The reaction HfCp(NMe2)3 → C11H22HfN3* + H* (by C-H scission; HfCp(NMe2)3 = (cyclopentadienyl)tris(dimethylamido)hafnium) at a full inhibitor layer of thiophene (bound by thiophene → C4H4S*; 2.5 per nm²), less one molecule per cell, on clean Ru(0001) surface (1.57 nm² cell) was studied in r2SCAN+rVV10, where its Bader partial charge on the reacting Ru atom in the transition-state structure equals 0.02 e, its Bader partial charge on the reacting C atom in the transition-state structure equals 0.51 e and its Bader partial charge on the reacting H atom in the transition-state structure equals -0.17 e.